We ran GGA-PBEsol on the Hf_Ge defect in ordered Sn0.5Ge0.5O2 (space group Cmmm) (1 in every 4 substituted) and found that its lattice constant a is 6.578 Å, its lattice constant b is 6.605 Å, its lattice constant c is 3.091 Å, its mean distance from the doped site to its 6 nearest neighbours is 2.068 Å and its change in volume per atom is 3.824 %.
When the In_Si defect (site 1 of 2) in SnGeSi2O8 (space group Cmm2) (1 in every 4 substituted) is calculated with GGA-PBE, the lattice constant a is 6.431 Å, the lattice constant b is 6.467 Å, the lattice constant c is 5.936 Å, the mean distance from the doped site to its 6 nearest neighbours is 2.112 Å and the change in volume per atom is 7.891 %.